First-principles data

* an isolated pair of neutral V and Re atoms, lowest electronic state found: scalar-relativistic r2SCAN energy of the next electron configuration found above the lowest (0.3 Å apart) 0.16 eV, energy of the next electron configuration found above the lowest (0.35 Å apart) 0.47 eV, energy of the next electron configuration found above the lowest (0.4 Å apart) 0.82 eV, energy of the next electron configuration found above the lowest (0.45 Å apart) 0.36 eV, energy of the next electron configuration found above the lowest (0.5 Å apart) 0.03 eV, energy of the next electron configuration found above the lowest (0.6 Å apart) 0.51 eV
* low-density non-crystalline InGaZnO4 (mass density 5.53 g/cm³), O atom (bonded to 1 In and 2 Ga; 2.81 Å from the defect) at interstitial H (charge +1; as a hydroxyl; nearest metals Ga at 2.4 Å, In at 2.7 Å, Ga at 2.8 Å, Zn at 2.9 Å and Ga at 2.9 Å): r2SCAN (remark: not checked against measurements; a learned potential made the glass; without the cell's charged background, about 0.2 eV higher per unit of positive charge; with the core hole its sign may differ) initial-state O 1s binding-energy shift (relative to its element's mean in the defect-free film) 0.06 eV, initial-state O 1s binding-energy shift (relative to the same atom without the defect) -0.01 eV
* bare TiN(100) slab, reaction Et2S2 → C2H5S* + C2H5S* (Et2S2 = diethyl disulfide), cell footprint 1.16 nm²: rev-vdW-DF2//r2SCAN+rVV10 (remark: not checked against measurements) reaction energy (from the separated reactants to the adsorbed products, with the surface annealed) -2.58 eV
* Cl-Si(100) surface (2×1, 1 Cl on each dimer atom), etch step (*Si)2(*SiCl)Si• + ClF3(g) → (*Si)2(*SiCl)SiF + ClF2(g) (the dangling bond taking F from ClF3), computational cell spanning 1.18 nm² in the surface plane: rev-vdW-DF2//r2SCAN+rVV10 (remark: not checked against measurements; a structure isn't fully relaxed; other bonds change too) reaction energy (from the separated reactants to the separated products) -3.53 eV, desorption energy of the gaseous product 2.15 eV
* alpha-quartz silicon dioxide, interstitial H paired with the O self-interstitial (H(i)–O(i)), charge +1, C1 symmetry, local vibrational mode: the 2nd highest of 3, a bend or wag of H across its bond to O: HSE06 at r2SCAN's lattice harmonic wavenumber 1551 cm-1
* reactant complex of the gas-phase abstraction Co(tmeda)Cl2 + H → Co(tmeda)Cl + HCl, triplet; tmeda: tetramethylethylenediamine: ωB97X-D3(BJ) Co-Cl distance (bond that the reaction breaks) 2.19 Å, Co-Cl Mayer bond order (bond that the reaction breaks) 0.91, H-Cl distance (bond that the reaction forms) 2.45 Å, H-Cl Mayer bond order (bond that the reaction forms) 0.00
* Gd-doped polar orthorhombic ZrO2 (Pca2₁) with Gd on 18.8% of cation sites and charge-compensating vacancies on 4.69% of O sites, zero stress, single Zr26Gd6O61 SQS, single domain, axis 1 ∥ long axis, axis 3 ∥ P (fluorite reference): PBEsol (remark: not checked against measurements; the polar phase is strongly distorted; a more distorted form of the stress-free polar phase is lower; linear only in small strains; functionals disagree widely) piezoelectric constant d33 -1.1 pm/V, piezoelectric constant d33,f of a clamped film (along c) -0.82 pm/V
* gaseous WCl4Br⁻, triplet, anion of: bromotetrachlorotungsten: ωB97X-D3(BJ) highest Hirshfeld spin population on one Cl atom 0.12, Hirshfeld spin population on the Br atom 0.12
* CHCCHCHCHC adsorbed on Ir(111): optB88-vdW//rev-vdW-DF2 (remark: the same calculation in rev-vdW-DF2 missed its lab check) formation energy (against CH4(g) and H2(g)) 5.51 eV
* interstitial H in a TiN(001)/a-HfO2/TiN(001) stack with an excess of 5.2 O per nm², 3.2 angstrom beneath interface no. 1 within the electrode, 8.6×10¹³ per square centimetre: LAK (remark: one site in one model; only its sign was checked against measurements) shift of the electron barrier (positive if the effective work function rises) 0.00 eV
* amorphous In-Ga-Zn oxide (In:Ga:Zn = 4:2:3), Zn atom (bonded to 4 O at 1.88 to 1.99 Å), defect-free, quenched sample 4: r2SCAN (remark: such values missed their lab check; a learned potential made the glass) quadrupole coupling C_Q of ⁶⁷Zn -23.1 MHz, field-gradient asymmetry η 0.53
* (2×2)-O/Ru(0001) (0.25 ML, hcp hollow), surface Ru atom (bonded to 9 Ru, and to Cl of the adsorbate; 1.2 Å below the adsorbate-free surface's top heavy atom; one of 2 alike) beside intact adsorbed ZrCl4, coverage 0.99 × 10¹⁴ cm⁻²: r2SCAN ΔSCF on r2SCAN+rVV10 geometries (remark: its lab check passed, but had no case like this) core-level Ru 3d5/2 binding energy (from the Fermi level, calibrated to one measured line) 279.68 eV, core-level Ru 3d5/2 binding-energy shift (relative to the substrate's own line) -0.31 eV, initial-state part of the Ru 3d5/2 shift (relative to the substrate's own line) -0.27 eV, final-state (screening) part of the Ru 3d5/2 shift (relative to the substrate's own line) -0.04 eV
* Al3Sc (scandium trialuminide) [#221], freestanding 4.95-nm-thick (111)-oriented thin film, 21-atomic-layer-thick film: PBEsol on rescaled r2SCAN geometries density of states at the Fermi level 0.330 states/(eV atom)
* VSi2 (vanadium disilicide) [#180], Si on the vanadium site (Si(V)): RPBE + dilute-defect thermodynamics (remark: not checked against measurements) effective (Arrhenius) formation energy at 300 °C (stoichiometric crystal) 3.21 eV, effective (Arrhenius) formation energy at 300 °C (0.2 at.% excess Si) 0.33 eV, effective (Arrhenius) formation energy at 300 °C (0.2 at.% excess V) 5.12 eV
* ionization of [TiO(C3H2O4)(H2O)3] in water to its conjugate base [Ti(C3H2O4)(OH)3(H2O)]⁻ and H⁺, ligand, in any protonation state: malonate: PBE0-D3(BJ)/SMD//B3LYP-D4 with no outer waters and a literature proton hydration energy (remark: the same calculation in ωB97M-V/SMD missed its lab check; the method's mean absolute error on like measurements is 4.1 log units) pKa at 25 °C 2.1
* amorphous mixed oxide of indium, gallium and zinc in the atomic proportions 1:2:1, Zn atom (bonded to 4 O at 1.92 to 2.17 Å), melt-quench model no. 3, without defects: HSE06 on r2SCAN geometries (remark: such values missed their lab check; a learned potential made the glass) quadrupole coupling C_Q of ⁶⁷Zn 28.6 MHz